compound, space group, system, theory, remark, result
AsCoP, "P2₁/c, monoclinic", -, optPBE-vdW, -, photon energy at which the absorption coefficient reaches 10 μm⁻¹ 0.992 eV; R(589 nm) 51.64 %; n at 589 nm 5.472; extinction coefficient k at 589 nm 1.837; n at 193 nm 1.442; extinction coefficient k at 193 nm 2.645
Sn3Pb3O8, Pm, -, r2SCAN, -, photon energy at which the absorption coefficient reaches 10 μm⁻¹ 1.742 eV; R(589 nm) 21.29 %; n at 589 nm 2.578; extinction coefficient k at 589 nm 0.547; n at 193 nm 2.077; extinction coefficient k at 193 nm 1.635
S₃Se₃TiZr₂, "R3, rhombohedral", -, HSE06+D3, -, photon energy at which the absorption coefficient reaches 10 μm⁻¹ 1.576 eV; R(589 nm) 39.84 %; n at 589 nm 4.239; extinction coefficient k at 589 nm 0.860; n at 193 nm 2.208; extinction coefficient k at 193 nm 1.516
H₆PbSr, "R3̄, rhombohedral", -, MS2, doubtful: so small a gap may close between the k-points, photon energy at which the absorption coefficient reaches 10 μm⁻¹ 2.178 eV; R(589 nm) 26.07 %; n at 589 nm 3.038; extinction coefficient k at 589 nm 0.363; n at 193 nm 1.663; extinction coefficient k at 193 nm 1.586
Se₂Te, "C2, monoclinic", -, r²SCAN+rVV10, doubtful, photon energy at which the absorption coefficient reaches 10 μm⁻¹ 1.212 eV
HgZn4STe4, F222, -, CAM-B3LYP, -, photon energy at which the absorption coefficient reaches 10 μm⁻¹ 4.674 eV; R(589 nm) 16.52 %; n at 589 nm 2.369; extinction coefficient k at 589 nm 0.000; n at 193 nm 3.082; extinction coefficient k at 193 nm 1.015
Ge₃O₁₄Sc₄Si, "R3̄m, rhombohedral", -, PBEsol, -, photon energy at which the absorption coefficient reaches 10 μm⁻¹ 4.591 eV; R(589 nm) 14.96 %; n at 589 nm 2.261; extinction coefficient k at 589 nm 0.000; n at 193 nm 2.393; extinction coefficient k at 193 nm 1.252
In₆O₁₂Te, "R3̄, rhombohedral", -, mBJ, -, photon energy at which the absorption coefficient reaches 10 μm⁻¹ 4.641 eV; R(589 nm) 8.742 %; n at 589 nm 1.840; extinction coefficient k at 589 nm 0.000; n at 193 nm 1.975; extinction coefficient k at 193 nm 0.382
S₄TiZr, "C2/c, monoclinic", -, HSE06+D3, -, photon energy at which the absorption coefficient reaches 10 μm⁻¹ 1.906 eV; R(589 nm) 33.37 %; n at 589 nm 3.559; extinction coefficient k at 589 nm 0.762; n at 193 nm 2.153; extinction coefficient k at 193 nm 1.668
CaMoO₅Pb, "Imm2, orthorhombic", -, HSE06, -, photon energy at which the absorption coefficient reaches 10 μm⁻¹ 3.732 eV; R(589 nm) 13.18 %; n at 589 nm 2.140; extinction coefficient k at 589 nm 0.000; n at 193 nm 2.230; extinction coefficient k at 193 nm 1.216
Cu₂HgSe₂SiTe₂, "Aem2, orthorhombic", -, LDA, -, photon energy at which the absorption coefficient reaches 10 μm⁻¹ 1.231 eV; R(589 nm) 34.65 %; n at 589 nm 3.066; extinction coefficient k at 589 nm 1.494; n at 193 nm 1.659; extinction coefficient k at 193 nm 2.149
ClInO₄Sb₂, "P4/mmm, tetragonal", -, r2SCAN, -, photon energy at which the absorption coefficient reaches 10 μm⁻¹ 3.604 eV; R(589 nm) 18.87 %; n at 589 nm 2.535; extinction coefficient k at 589 nm 0.035; n at 193 nm 2.053; extinction coefficient k at 193 nm 1.885
SbSiTe₃, "R3̄, rhombohedral", -, r²SCAN+D3(BJ), -, photon energy at which the absorption coefficient reaches 10 μm⁻¹ 1.382 eV; R(589 nm) 46.95 %; n at 589 nm 4.557; extinction coefficient k at 589 nm 1.865; n at 193 nm 1.410; extinction coefficient k at 193 nm 2.091
pyrite-type N₂Si, -, -, r2SCAN, -, photon energy at which the absorption coefficient reaches 10 μm⁻¹ 6.674 eV; R(589 nm) 15.29 %; n at 589 nm 2.284; extinction coefficient k at 589 nm 0.000; n at 193 nm 2.874; extinction coefficient k at 193 nm 0.009
AlIn₂PSb₂, "Pm, monoclinic", -, TPSSh, -, photon energy at which the absorption coefficient reaches 10 μm⁻¹ 2.153 eV; R(589 nm) 36.31 %; n at 589 nm 3.987; extinction coefficient k at 589 nm 0.411; n at 193 nm 1.017; extinction coefficient k at 193 nm 2.482
Os₂P₁₂Ru, "P1̄, triclinic", -, B3LYP, -, photon energy at which the absorption coefficient reaches 10 μm⁻¹ 3.002 eV; R(589 nm) 34.43 %; n at 589 nm 3.840; extinction coefficient k at 589 nm 0.000; n at 193 nm 2.973; extinction coefficient k at 193 nm 3.119
SrGaTaO5, C2/c, -, DD-RSH-CAM, -, photon energy at which the absorption coefficient reaches 10 μm⁻¹ 7.277 eV; R(589 nm) 8.739 %; n at 589 nm 1.839; extinction coefficient k at 589 nm 0.000; n at 193 nm 2.224; extinction coefficient k at 193 nm 0.000
strontium tin oxide (SrSnO₃), "Imma, orthorhombic", "substitutional Ba impurity at the Sr site (Ba(Sr)), x_Ba = 12.5%", PBEsol, -, photon energy at which the absorption coefficient reaches 10 μm⁻¹ 3.243 eV; R(589 nm) 15.79 %; n at 589 nm 2.318; extinction coefficient k at 589 nm 0.034; n at 193 nm 2.476; extinction coefficient k at 193 nm 0.772
Mg4TeS3O16, P-43m, -, PBEsol, -, photon energy at which the absorption coefficient reaches 10 μm⁻¹ 4.691 eV; R(589 nm) 3.575 %; n at 589 nm 1.466; extinction coefficient k at 589 nm 0.000; n at 193 nm 1.590; extinction coefficient k at 193 nm 0.013
CsKAs2F8, C2, -, r2SCAN, -, photon energy at which the absorption coefficient reaches 10 μm⁻¹ 5.512 eV; R(589 nm) 4.545 %; n at 589 nm 1.542; extinction coefficient k at 589 nm 0.000; n at 193 nm 1.644; extinction coefficient k at 193 nm 0.096
O₇SSn₄, "R3, rhombohedral", -, r2SCAN, -, photon energy at which the absorption coefficient reaches 10 μm⁻¹ 3.293 eV; R(589 nm) 18.14 %; n at 589 nm 2.462; n at 193 nm 2.101; extinction coefficient k at 193 nm 0.903
SrHfO3, P4/mbm, -, HSE06, -, photon energy at which the absorption coefficient reaches 10 μm⁻¹ 5.636 eV; R(589 nm) 12.20 %; n at 589 nm 2.073; extinction coefficient k at 589 nm 0.000; n at 193 nm 2.721; extinction coefficient k at 193 nm 0.568
Ca8BiSbTe4Br2, C222, -, PBEsol, -, photon energy at which the absorption coefficient reaches 10 μm⁻¹ 1.911 eV; R(589 nm) 32.16 %; n at 589 nm 3.435; extinction coefficient k at 589 nm 0.764; n at 193 nm 1.402; extinction coefficient k at 193 nm 1.835
Si2As2O, Cmc21, -, PBEsol, -, photon energy at which the absorption coefficient reaches 10 μm⁻¹ 2.280 eV; R(589 nm) 34.23 %; n at 589 nm 3.799; extinction coefficient k at 589 nm 0.274; n at 193 nm 1.453; extinction coefficient k at 193 nm 2.340